TASK gives CrGa2O4 (space group P-3m1) a density of states within about 0.2 eV of the Fermi energy of 0.312 states/eV per atom, a spin polarisation near the Fermi level of 80.03 % and a maximum atom-resolved spin moment of 3.576 μB.

r²SCAN-L gives Hf₂Ti₂O (space group P-3m1) (keeping the Hf₂Zr₂O lattice) a density of states within about 0.2 eV of the Fermi energy of 0.924 states/eV per atom.

DFT (LDA) predicts that SrNiLiGa (space group R3m) has a density of states within about 0.2 eV of the Fermi energy of 0.676 states/eV per atom and an average band velocity magnitude at EF of 3.916 10⁵ m/s.

DFT-HSE06 predicts that Zn₂InN (space group P6₃/mmc) has a density of states within about 0.2 eV of the Fermi energy of 0.274 states/eV per atom.